{"formula": "LiMg2AlS4", "sg": "I-4", "xc": "LDA", "inverse absorption coefficient α⁻¹ at 30.4 nm from time-dependent density functional theory [nm]": 420.9, "inverse absorption coefficient α⁻¹ at 58.4 nm from time-dependent density functional theory [nm]": 27.9, "TDDFT reflectance at 30.4 nm [%]": 0.11, "TDDFT reflectance at 58.4 nm [%]": 4.3, "α⁻¹(30.4 nm)/α⁻¹(58.4 nm)": 15.1}